* InGa3Al4As8 (space group Cm), Ge substituting for As (site 5 of 8), 1 in 24: DFT (r2SCAN) lattice parameter a 7.003 angstrom, unit cell dimension b 4.044 angstrom, unit-cell edge length c 26.67 angstrom, average nearest-neighbor distance at the 4-coordinate dopant site 2.443 angstrom, lattice volume change on a per-atom basis 0.123 %
* rocksalt cadmium(II) oxide, As-on-O substitution, 3.7% As-doped: DFT (r2SCAN) lattice parameter a 4.747 angstrom, average nearest-neighbor distance at the 6-coordinate dopant site 2.561 angstrom, lattice volume change on a per-atom basis 2.620 %
* Hf4GaSnN2 (space group P-6m2): DFT (r2SCAN) lattice parameter a 3.225 angstrom, unit-cell edge length c 14.20 angstrom
* Sc3Rh2Al (space group P4/mmm): DFT (r2SCAN) lattice parameter a 3.249 angstrom, unit-cell edge length c 9.933 angstrom, theoretical density 5.822 g/cm³, average nearest-neighbor distance 2.800 angstrom, shortest nearest-neighbor distance 2.767 angstrom
* hexagonal magnesium boronitride, Se-on-B substitution, 25% Se-doped: DFT (r2SCAN) lattice parameter a 3.535 angstrom, unit-cell edge length c 16.32 angstrom, average nearest-neighbor distance at the 2-coordinate dopant site 1.809 angstrom, lattice volume change on a per-atom basis 2.370 %
* A15 V3Ge (space group Pm-3n, no. 223), As-on-Ge substitution, 1/8 substitution: DFT (r2SCAN) lattice parameter a 4.733 angstrom, average nearest-neighbor distance at the 12-coordinate dopant site 2.638 angstrom, lattice volume change on a per-atom basis -0.202 %
* Cu11Al (space group P-62m, no. 189), Au-on-Cu substitution (site 4 of 4), 1/33 substitution: DFT (r2SCAN) lattice parameter a 4.425 angstrom, unit-cell edge length c 8.376 angstrom, average nearest-neighbor distance at the 12-coordinate dopant site 2.608 angstrom, lattice volume change on a per-atom basis 1.633 %
* Zr4Sn (space group Imma, no. 74), Y-on-Zr substitution (11-fold site), 12.5% Y-doped: DFT (r2SCAN) lattice parameter a 4.984 angstrom, unit cell dimension b 6.189 angstrom, unit-cell edge length c 14.89 angstrom, average nearest-neighbor distance at the 11-coordinate dopant site 3.192 angstrom, lattice volume change on a per-atom basis 2.929 %
* La3CuSiS7 (space group P6_3, no. 173), Cl-on-S substitution (site 3 of 3), 1/28 substitution: DFT (r2SCAN) lattice parameter a 10.41 angstrom, unit-cell edge length c 5.813 angstrom, avg. dopant–NN distance 2.257 angstrom, lattice volume change on a per-atom basis 0.187 %
* infinite-layer CaCuO2, Sn-on-Cu substitution, 12.5% Sn-doped: DFT (r2SCAN) lattice parameter a 3.902 angstrom, unit-cell edge length c 3.147 angstrom, lattice volume change on a per-atom basis 3.073 %
* MgAuCu2 (space group P4/mmm): DFT (r2SCAN) lattice parameter a 3.859 angstrom, unit-cell edge length c 3.862 angstrom
* Ni7B3 (space group P63mc): DFT (r2SCAN) lattice parameter a 6.921 angstrom, unit-cell edge length c 4.311 angstrom
* ordered W0.5Mo0.5S2 (space group Cm, no. 8), As-on-S substitution (site 1 of 4), 1/24 substitution: r²SCAN+D3(BJ) lattice parameter a 12.32 angstrom, unit cell dimension b 3.186 angstrom, unit-cell edge length c 5.516 angstrom, average nearest-neighbor distance at the 3-coordinate dopant site 2.534 angstrom, lattice volume change on a per-atom basis -0.433 %
* Fe2Ru4InGa (space group P4/mmm, no. 123): DFT (PBEsol) lattice parameter a 4.235 angstrom, unit-cell edge length c 6.104 angstrom, theoretical density 10.63 g/cm³, average nearest-neighbor distance 2.583 angstrom, mean In–neighbor distance (14 nearest neighbors) 2.816 angstrom
* ZrNbSn2S8 (space group Pm, no. 6), Bi-on-Sn substitution (site 2 of 2), 1/8 substitution: r²SCAN+D3(BJ) lattice parameter a 6.459 angstrom, unit cell dimension b 3.621 angstrom, unit-cell edge length c 11.72 angstrom, average nearest-neighbor distance at the 6-coordinate dopant site 2.736 angstrom, lattice volume change on a per-atom basis 0.831 %
* Ti2TaAlC2 (space group P-3m1), P substituting for C (next to 3 Ta and 3 Ti), 1 in 16: DFT (r2SCAN) lattice parameter a 3.095 angstrom, unit-cell edge length c 18.85 angstrom, average nearest-neighbor distance at the 6-coordinate dopant site 2.315 angstrom, lattice volume change on a per-atom basis 1.777 %
* TiAu2 (space group I4/mmm): DFT (r2SCAN) lattice parameter a 3.433 angstrom, unit-cell edge length c 8.586 angstrom, theoretical density 14.50 g/cm³, average nearest-neighbor distance 2.808 angstrom, shortest nearest-neighbor distance 2.808 angstrom; vs observed: a = 3.419 Å
* TiPt3S3Se5 (space group Cm), Te substituting for Se (site 5 of 5), 1 in 10: r²SCAN+D3(BJ) lattice parameter a 23.22 angstrom, unit cell dimension b 3.622 angstrom, unit-cell edge length c 6.166 angstrom, average nearest-neighbor distance at the 3-coordinate dopant site 2.635 angstrom, lattice volume change on a per-atom basis 1.669 %
* CaCo2B2N (space group I4/mmm), Se substituting for N, 1 in 5: DFT (r2SCAN) (remark: doubtful: the run may have ended in a false, metastable or unconverged electronic or spin state) lattice parameter a 3.555 angstrom, unit-cell edge length c 10.38 angstrom, average nearest-neighbor distance at the 2-coordinate dopant site 2.250 angstrom, lattice volume change on a per-atom basis 6.158 %
* Hf4IrPd (space group P4/mcc), Pt substituting for Pd, 1 in 4: DFT (r2SCAN) lattice parameter a 6.497 angstrom, unit-cell edge length c 5.575 angstrom, average nearest-neighbor distance at the 10-coordinate dopant site 2.825 angstrom, lattice volume change on a per-atom basis 0.081 %
* In7GaP5As3 (space group P3m1, no. 156): DFT (r2SCAN) lattice parameter a 4.182 angstrom, unit-cell edge length c 27.52 angstrom
* GaAl5N3P3 (space group P3m1, no. 156), Sn-on-P substitution (next to 4 Al), 1/12 substitution: DFT (r2SCAN) lattice parameter a 3.480 angstrom, unit-cell edge length c 17.35 angstrom, average nearest-neighbor distance at the 4-coordinate dopant site 2.533 angstrom, lattice volume change on a per-atom basis 1.304 %
* TiV5W2 (space group I4/mmm, no. 139): DFT (r2SCAN) lattice parameter a 6.120 angstrom, unit-cell edge length c 6.105 angstrom
* Ba2CuO3 (space group Immm, no. 71), Hf-on-Ba substitution, 1/10 substitution: DFT (r2SCAN) lattice parameter a 3.759 angstrom, unit cell dimension b 4.144 angstrom, unit-cell edge length c 13.19 angstrom, average nearest-neighbor distance at the 7-coordinate dopant site 2.351 angstrom, lattice volume change on a per-atom basis 0.559 %
* AgCu2BiF8 (space group I422), Cr substituting for Cu, 1 in 4: DFT (r2SCAN) lattice parameter a 5.556 angstrom, unit-cell edge length c 10.55 angstrom, average nearest-neighbor distance at the 4-coordinate dopant site 1.946 angstrom, lattice volume change on a per-atom basis 1.008 %
* Co2NiAl3 (space group P3m1, no. 156): DFT (r2SCAN) lattice parameter a 2.702 angstrom, unit-cell edge length c 11.86 angstrom
* Ca4Sn3GeN8 (space group R-3m, no. 166), Bi-on-Sn substitution, 1/6 substitution: DFT (r2SCAN) lattice parameter a 6.586 angstrom, unit-cell edge length c 16.50 angstrom, average nearest-neighbor distance at the 6-coordinate dopant site 2.353 angstrom, lattice volume change on a per-atom basis 2.230 %
* NiSi2 (nickel disilicide) (space group I4/mmm, no. 139), Mn-on-Ni substitution, (001)-oriented, in-plane biaxial strain of -0.75%, 1 of 8 sites doped: DFT (PBEsol) lattice parameter a 3.783 angstrom, unit-cell edge length c 5.399 angstrom, average nearest-neighbor distance at the 8-coordinate dopant site 2.284 angstrom, lattice volume change on a per-atom basis -0.880 %
* Hf3Si2 (space group P4/mbm, no. 127), Pd-on-Si substitution, 4.17% Pd-doped: DFT (r2SCAN) lattice parameter a 7.022 angstrom, unit-cell edge length c 3.651 angstrom, average nearest-neighbor distance at the 9-coordinate dopant site 2.775 angstrom, lattice volume change on a per-atom basis 0.361 %
* PdAu3In2 (space group C2/m, no. 12), Ag-on-Au substitution (next to 8 Au, 3 In and 1 Pd), 1/18 substitution: DFT (r2SCAN) (remark: doubtful: the k-mesh, or the interpolation on it, may be too coarse) lattice parameter a 13.14 angstrom, unit cell dimension b 3.872 angstrom, unit-cell edge length c 9.623 angstrom, average nearest-neighbor distance at the 12-coordinate dopant site 2.990 angstrom
* NbMoS2Se2 (space group P-6m2, no. 187): r²SCAN+D3(BJ) lattice parameter a 3.318 angstrom, unit-cell edge length c 12.50 angstrom
* In2Au2Sn3 (space group I4mm, no. 107): DFT (PBEsol) lattice parameter a 3.297 angstrom, unit-cell edge length c 29.74 angstrom